DFT results

Sr₂CaGaN₃ (space group P4/mmm, #123), +5.4% [110]/[001] shear strain | r2SCAN meta-GGA | energy relative to the unstrained cell 5.480 meV/atom | shear stress 1.775 GPa
KMg₄SbBi₂ (space group P4/mmm, #123), uniaxial strain ∥ [001]: +2.4% | DFT (PBEsol) | energy relative to the unstrained cell 1.795 meV/atom | uniaxial stress, positive in tension 0.758 GPa